Computed values

AM05 gives Be2 Br3 Cl3 Cs2 in P1 (remark: doubtful) a hole effective mass (harmonic mean over directions) of 4.515 m0.

PBEsol predicts that Au1 K2 Na1 O1 in P4/mmm has a hole effective mass (harmonic mean over directions) of 1.478 m0, an isotropic shear modulus μ (Hill approximation) of 14.66 GPa, an E_VRH of 36.63 GPa, an elastic stiffness c11 of 49.53 GPa and an elastic stiffness c12 of 6.99 GPa.

PBEsol predicts that Cd1 Mg2 O4 Zn1 in P-42m has a hole effective mass (harmonic mean over directions) of 0.716 m0, an isotropic shear modulus μ (Hill approximation) of 34.52 GPa, an E_VRH of 94.64 GPa, an elastic stiffness c11 of 147.1 GPa and an elastic stiffness c12 of 111.7 GPa.

rMS-RPBEl gives Ba4 O1 Te3 in Pm-3m a hole effective mass (harmonic mean over directions) of 1.433 m0.

vdW-DF2 predicts that O5 Sr3 Zn2 in Immm (remark: doubtful) has a hole effective mass (harmonic mean over directions) of 2.120 m0.

OFR2 gives B3 In1 N4 in Cm (remark: doubtful) a hole effective mass (harmonic mean over directions) of 0.602 m0.

rMS-RPBEl gives Hg1 Li1 Rb1 Te1 in F-43m a hole effective mass (harmonic mean over directions) of 0.699 m0.

r2SCAN gives Ac1 H1 Li1 P1 in P4/nmm a hole effective mass (harmonic mean over directions) of 0.550 m0.

vdW-DF-cx gives Li1 Mg1 Rb1 Se2 in I-4m2 a hole effective mass (harmonic mean over directions) of 1.083 m0.

r2SCAN gives Be1 Li1 P1 in R-3m a hole effective mass (harmonic mean over directions) of 0.345 m0.

r2SCAN+D3(BJ)-ATM predicts that Cd1 Ga4 P4 Se1 in R3m has a hole effective mass (harmonic mean over directions) of 0.261 m0.

AM05 predicts that In1 K1 O2 in P6₃/mmc (remark: doubtful) has a hole effective mass (harmonic mean over directions) of 1.730 m0.

PBEsol gives Hf1 O6 Pb2 Zr1 in Imm2 a hole effective mass (harmonic mean over directions) of 1.275 m0.

PBEsol gives Al1 O3 Sn1 in P-31m a hole effective mass (harmonic mean over directions) of 0.480 m0, an isotropic shear modulus μ (Hill approximation) of 46.19 GPa, an E_VRH of 121.4 GPa, an elastic stiffness c11 of 235.6 GPa and an elastic stiffness c12 of 78.13 GPa.

vdW-DF-cx predicts that Al1 Ga1 In1 Sb3 in Cm (remark: doubtful: the gap is so narrow that the bands may be inverted) has a hole effective mass (harmonic mean over directions) of 0.048 m0.

r2SCAN predicts that Ga4 In1 P5 in R3m has a hole effective mass (harmonic mean over directions) of 0.288 m0.

r2SCAN gives Cs1 N1 O3 in R32 (remark: doubtful) a hole effective mass (harmonic mean over directions) of 5.357 m0.

PBEsol predicts that HfSnGe2O8 in Cmmm has a hole effective mass (harmonic mean over directions) of 1.537 m0, an isotropic shear modulus μ (Hill approximation) of 109.2 GPa, an E_VRH of 280.7 GPa, a Poisson's ratio (Hill) of 0.285 and a longitudinal wave speed cL in a polycrystal of 7.082 km/s.

r2SCAN predicts that Al1 Cu2 Ga1 O4 in Pmma (remark: doubtful) has a hole effective mass (harmonic mean over directions) of 2.020 m0.

LDA predicts that α-Li₂O (under uniaxial strain of +1.5% in the [111] direction) has a hole effective mass (harmonic mean over directions) of 1.371 m0, an E(ε) − E(0) of 0.846 meV per atom and a uniaxial tensile stress (negative in compression) of 2.346 GPa.

mTASK predicts that K2 O5 P2 S1 in Imm2 has a hole effective mass (harmonic mean over directions) of 4.788 m0.

PBEsol gives Cs1 I1 O6 Pd1 in P312 (remark: doubtful) a hole effective mass (harmonic mean over directions) of 5.151 m0.

r2SCAN gives MgCdZn2Te2Se2 in C2 a hole effective mass (harmonic mean over directions) of 0.337 m0, an ω_max(Γ) of the simulation cell of 291.6 1/cm and an energy relative to the composition-weighted average of MgCdZn₂Te₄ and MgCdZn₂Se₄ in their I-42m forms of 11.63 meV per atom.

r2SCAN gives Li4Sr3Sn2N6 in C2/m (remark: doubtful) a hole effective mass (harmonic mean over directions) of 0.711 m0.

mBEEF predicts that Ca1 K4 Se2 Sn1 Te2 in Pm has a hole effective mass (harmonic mean over directions) of 1.246 m0.

r2SCAN gives F3 N1 O4 Sn3 in R3 (remark: doubtful) a hole effective mass (harmonic mean over directions) of 3.535 m0.

LDA predicts that Cd3 Mg2 S6 Zn1 in C222 has a hole effective mass (harmonic mean over directions) of 0.387 m0.

PBEsol+U predicts that Au1 Cr1 O2 in Cmcm has a hole effective mass (harmonic mean over directions) of 0.524 m0 and a max. atomic spin moment ms of 2.980 μB.

OFR2 gives As2 Mg2 P1 Sb1 Si2 in C2 a hole effective mass (harmonic mean over directions) of 0.264 m0 and an energy relative to the composition-weighted average of Mg₂Si₂PAs₃ and Mg₂Si₂PSb₃ in their C2 forms of 7.692 meV per atom.

r2SCAN+D3(BJ)-ATM predicts that Ba3 O8 Ta2 in R-3m (remark: doubtful) has a hole effective mass (harmonic mean over directions) of 4.791 m0.

r2SCAN predicts that Hg3Pb2Se5 in R3m (remark: doubtful: the gap is so narrow that the bands may be inverted) has a hole effective mass (harmonic mean over directions) of 0.136 m0.

PBEsol predicts that Al2 Cu1 I1 Se3 in Cm (remark: doubtful) has a hole effective mass (harmonic mean over directions) of 0.903 m0.